First-principles data

Sr3PdSn3Bi2 (P-62m) by HSE (remark: doubtful: it includes the strain energy of another functional's geometry) => heat of formation -0.7 eV/atom
CaIrGa3 (I4mm), (100) facet, film 6.3 angstroms in thickness by r²SCAN (remark: doubtful: the cell's symmetry or starting geometry may have kept it from a lower structure) => surface formation energy 1.1 J m⁻²
pyrochlore calcium pyrotantalate, gadolinium incorporated on the calcium sublattice, 1 out of 8 by GGA-PBEsol => calculated largest energy gap near the Fermi level 2.565 eV, calculated energy gap between occupied and unoccupied states 0.000 eV
ScHfRuCo (F-43m) by GGA-PBEsol => electronic DOS in a window of about ±0.2 eV centered on the Fermi energy 0.422 states/eV per atom, average band velocity magnitude at EF 3.809 10⁵ m/s, G_Hill 77.48 GPa, E_VRH 202.1 GPa, elastic modulus C11 294.8 GPa, elastic modulus C12 110.8 GPa
CaLa2Cu2O6 (I4/mmm) by GGA-PBEsol (remark: without LO-TO splitting) => top zone-centre optical mode 654 cm^-1
magnesium boron nitride (Mg3BN3) (P4/mmm) by mTASK => electron band mass 0.34 m0
CrIrGa2 (Fm-3m), silicon incorporated on the gallium sublattice, 1 out of 16 by GGA-PBEsol => electronic DOS in a window of about ±0.4 eV centered on the Fermi energy 0.718 states/eV per atom, spin polarisation in the vicinity of the Fermi level -38.44 %, net μ_spin per cell 22.14 Bohr magnetons, largest on-site spin moment 2.672 Bohr magnetons
InTaO3 (C2/m) by HISS => calculated bandgap energy 2.4 eV
SrPtAu11 (P-1) by vdW-DF-cx => electronic DOS in a window of about ±0.4 eV centered on the Fermi energy 0.284 states/eV per atom
Fr2KYBr6 (Fm-3m) by r²SCAN => heat of formation -2.2 eV/atom
Ag4Zn2Al (Cmmm), neutral aluminum vacancy, simulation box of 28 atoms by GGA-PBEsol => electronic DOS in a window of about ±0.4 eV centered on the Fermi energy 0.301 states/eV per atom
SrNiGe2 (P2/m), neutral Ge vacancy (site 3 of 3), 32-atom cell by r²SCAN => electronic DOS in a window of about ±0.4 eV centered on the Fermi energy 0.497 states/eV per atom
Pd2Ni (I4/mmm), (001) facet, film 16.3 angstroms in thickness by r²SCAN => magnetic moment 0.5 μB/atom
Ti4AlGeN2 (P-6m2), (11-20) surface, 7.4 Å film by HSE => work function Φ 3.4 eV
SrHOCl (P6_3mc), (11-20) facet, film 6.2 angstroms in thickness by AM05 (remark: doubtful: it includes the strain energy of another functional's geometry) => surface formation energy 0.5 J m⁻²
Zr2Co (I4/mcm), titanium incorporated on the zirconium sublattice, 1 out of 16 by r²SCAN => substitutional energy 0.1 eV
Ti6Ni7Al16 (Fm-3m) by r²SCAN => lattice parameter a 11.73 Å
MgRuNiGa (F-43m), (110) facet, film 6.3 angstroms in thickness by GGA-PBEsol => work function Φ 4.4 eV
SnGeSi2O8 (P2), V substituting for Sn, 1 in 4 by SCAN+rVV10 => net μ_spin per cell 1 Bohr magnetons, largest on-site spin moment 0.993 Bohr magnetons
Ni7GeSb2P2 (I4/mmm), aluminum incorporated on the germanium sublattice, 1 out of 4 by r2SCAN+SOC => electronic DOS in a window of about ±0.4 eV centered on the Fermi energy 0.398 states/eV per atom
HgZn2S3 (Fdd2), (010) surface, 17.6 Å film by BEEF-vdW => EA 4.7 eV
Cd2ZnTe3 (C2) by r2SCAN+D4 => electron band mass 0.10 m0
Sr3SeF3 (R-3) by HSE => calculated largest energy gap near the Fermi level 2.360 eV, calculated energy gap between occupied and unoccupied states 1.344 eV
YBiO2I2 (P4mm), free-standing 2D crystal, 3 monolayers by HSE06+D3 => average nearest-neighbor distance ⟨dNN⟩ 2.629 Å, thickness d from the bottommost to the topmost atom 25.12 Å, average interlayer spacing 9.518 Å
Cd2HgZnTe4 (P-42m), Mn substituting for Zn, 1 in 4 by r2SCAN+rVV10 => substitutional energy -0.1 eV
LiRhSe2 (P-3m1) by HSE (remark: doubtful: it includes the strain energy of another functional's geometry) => heat of formation -1.0 eV/atom
Sc5Sb4S (I4/mmm) by r²SCAN => lattice parameter a 4.087 Å, c-axis lattice parameter 28.70 Å, D_calc 5.153 g/cm^3, average nearest-neighbor distance ⟨dNN⟩ 2.791 Å, min. internuclear distance 2.615 Å
Cs2OsO2F4 (C2/m), neutral O vacancy, 36-atom cell by r2SCAN+D3(BJ)-ATM => net μ_spin per cell 2 Bohr magnetons
Li4Sr4As3P (Pm) by B3LYP => calculated bandgap energy 2.2 eV
Cd2SeTe (P-4m2), neutral selenium on the tellurium site, simulation box of 32 atoms by GGA-PBEsol => calculated largest energy gap near the Fermi level 0.375 eV, calculated energy gap between occupied and unoccupied states 0.375 eV
HfZr2MoN4 (P3m1), Nb substituting for Hf, 1 in 4 by GGA-PBEsol => electronic DOS in a window of about ±0.4 eV centered on the Fermi energy 0.471 states/eV per atom
hexagonal tantalum diboride, (10-11) facet, film 8.3 angstroms in thickness by v2-sregTM => work function Φ 4.4 eV; vs experimental value: TaB2 (P6/mmm): work function = 4.09 eV (298 K)